Simulation summary

r²SCAN predicts that a free-standing wire, 1.06 nm across and running along [111], of Rh (Fm-3m) (42 atoms per repeat) (remark: this method missed its lab check on elements' work functions; magnetic here, unlike the bulk, perhaps spuriously) has a work function of 4.50 eV.
rev-vdW-DF2 gives surface-bound OH on the mixed Al/Ir-terminated (110) plane of IrAl (1.02 nm² cell) (remark: the surface itself rearranges) a WF at 11.7 per nm² of 3.32 eV, a mean atoms-in-molecules (Bader) net charge per adsorbate at 11.7 per square nanometre of -0.79 e, a WF at 13.7 per nm² of 4.05 eV, a mean atoms-in-molecules (Bader) net charge per adsorbate at 13.7 per square nanometre of -0.80 e, a WF at 15.6 per nm² of 4.26 eV and a mean atoms-in-molecules (Bader) net charge per adsorbate at 15.6 per square nanometre of -0.80 e.
RPBE//r2SCAN+rVV10 gives O/NiAl(110) with 17.3 O atoms nm⁻² adsorbed on the originally clean surface (0.92 nm² cell) (remark: a rebuilt layer, which a real surface needn't reach; r2SCAN+rVV10 missed its lab check on level shifts; r2SCAN+rVV10's magnetism here may be an artefact) a work function of 5.85 eV and a work function shift with respect to the unmodified surface of 1.23 eV.
rev-vdW-DF2//r2SCAN+rVV10 predicts that Br/RuAl(110) with 16.0 Br atoms nm⁻² adsorbed on the originally clean surface (1.00 nm² cell) (remark: a rebuilt layer, which a real surface needn't reach; r2SCAN+rVV10 missed its lab check on level shifts; r2SCAN+rVV10's magnetism here may be an artefact) has a work function of 6.78 eV and a work function shift with respect to the unmodified surface of 1.85 eV.
rev-vdW-DF2 predicts that an adlayer of IrCp on Si-terminated IrSi(011) (axes b < a < c) (1.57 nm² cell) has a WF at 2.5 per nm² of 3.58 eV, a mean atoms-in-molecules (Bader) net charge per adsorbate at 2.5 per square nanometre of -0.54 e, a WF at 3.2 per nm² of 3.46 eV, a mean atoms-in-molecules (Bader) net charge per adsorbate at 3.2 per square nanometre of -0.53 e, a WF at 3.8 per nm² of 3.50 eV and a mean atoms-in-molecules (Bader) net charge per adsorbate at 3.8 per square nanometre of -0.59 e.
r2SCAN+rVV10 predicts that one Nb atom on free-standing graphene with a trivacancy (where it lands, in a periodic sheet of 69 atoms) has a vacuum level on the atom's side minus Fermi level of 4.44 eV.
PBEsol on rescaled r2SCAN geometries gives a free-standing 0.66 nm thick (100) film of Ta (Im-3m) (4 atomic layers) (remark: this method missed its lab check on elements' work functions) a work function of 3.93 eV.
RPBE on rescaled r2SCAN geometries gives a free-standing 1.18 nm thick (001) film of NbAs (I41md) (8 atomic layers, unlike faces with the top one Nb-terminated, with 8.3 Cl atoms/nm² adsorbed in an ordered layer on the top face) (remark: this method missed its lab check on elements' work functions) an average work function of the top and bottom surfaces of 5.11 eV.